Computed values

Q: What does HSE06 give for Cl on C's site next to Sc on Si's site in 4H-SiC (P63mc) (in its lowest form at each charge) (remark: not checked against measurements)?
A: The (+1/0) charge transition level above the VBM at -1.5% hydrostatic volume change is 2.667 eV, the (+1/0) charge transition level above the VBM at +1.5% hydrostatic volume change is 2.613 eV, the defect level E(+1/0) − Ev, (001) biaxial strain of -2% is 2.606 eV, the defect level E(+1/0) − Ev, (001) biaxial strain of +2% is 2.468 eV, the (+1/0) charge transition level above the VBM at -1% strain under uniaxial stress along [100], most favorable defect orientation is 2.571 eV and the (+1/0) charge transition level above the VBM at +1% strain under uniaxial stress along [100], most favorable defect orientation is 2.582 eV.

Task: estimate the rev-vdW-DF2//r²SCAN+rVV10 result for the reaction O(g) → O(surface) on ZrN(100) slab, initially bare, with O surface coverage of 14.3 atoms per square nanometre (0.84 nm² supercell) (remark: not checked against measurements; a rebuilt layer, which a real surface needn't reach; the slab may be too thin).
Answer: mean differential reaction energy over the range from zero to this coverage -6.66 eV

Q: What does r²SCAN on r²SCAN+rVV10 geometries give for the adsorbed product of the step O-Sn(OMe)3* + H2O → O-Sn(OH)(OMe)2* + MeOH (earlier: Sn(OMe)4 monomer binds at O-H and loses OMe as MeOH) on a-InGaZnO4 functionalized with OH at 6.9 groups/nm² (surface coverage 0.86 nm⁻²) (remark: one small patch, and a learned potential made the glass; the surface is metastable, as it has a lower form; the product may have lower forms)?
A: The adsorbate-induced vacuum level shift relative to the adsorbate-free surface is 0.16 eV.

Q: What does PW6B95-D3(BJ)//ωB97X-D3(BJ) give for the gas-phase oxidative addition Ru(C2H5)Cp(CO) + HBr → RuH(C2H5)CpBr(CO) (remark: the same calculation in ωB97M-V missed its lab check on activation energies)?
A: The enthalpy barrier at 298 K with respect to the free reactants on the singlet potential energy surface is 24.7 kJ/mol.